LAK ΔSCF on r2SCAN geometries gives a Zn atom (neighbours O at 1.85, 1.89 and 1.90 Å; nearest metal Ga at 2.88 Å; 2.46 Å from the defect) at an O vacancy (charge +2; the missing O was bonded to 1 In, 1 Ga and 1 Zn; nearest metals In at 2.4 Å, Zn at 2.5 Å, Ga at 3.0 Å, Ga at 3.4 Å and Zn at 3.8 Å) in InGaZnO4 (amorphous, low density, 4.75 g/cm³) (remark: not checked against measurements; a learned potential made the glass; includes a lasting rearrangement of the glass; without the cell's charged background, about 0.2 eV higher per unit of positive charge) a core-level Zn 2p binding-energy shift (relative to its element's mean in the defect-free film) of -0.04 eV.